Cu₂Ca₂AsSb [P6̄m2, #187] was studied in DFT-r2SCAN (remark: doubtful), where its lowest q = 0 optical phonon frequency ν_opt (minus sign if imaginary) equals 64.68 cm^-1.
Within AM05+U, Zn₃BeSeTe₃ [Amm2, #38] is found to have a CBM effective mass of 0.15 mₑ.
PdZn₄La [F4̄3m, #216] was studied in PET-MAD-S 1.6 (machine-learned potential) (remark: without LO-TO splitting), where its highest optical phonon frequency at Γ equals 245 cm^-1.
Within DFT-r2SCAN, Mg₂SeTe [R3̄m, #166] is found to have a hole effective mass (harmonic mean over directions) of 0.346 mₑ and a structural energy difference relative to the R3m form of 49.45 meV atom⁻¹.
Within DFT-HSE06, PtLaAs [I4₁md, #109] (+3% biaxial strain parallel to (110), zero out-of-plane strain) (remark: without LO-TO splitting) is found to have a highest optical phonon frequency at Γ of 203 cm^-1.
Within DFT-r2SCAN, RbKLi2Se2 [P4mm] (-1.5% biaxial strain in the (110) plane) is found to have an E_strained − E_unstrained of 2.132 meV atom⁻¹ and a ⟨σ_∥⟩ (tension positive) of -0.924 GPa.
Within DFT-PBEsol, SiGe₇ [R3, #146] is found to have a cell volume per atom of 20.4 Å³ per atom.
Within PET-OMat-S (machine-learned potential), WNb₂HfP₄ [Pmm2, #25] is found to have a cell volume per atom of 16.2 Å³ per atom.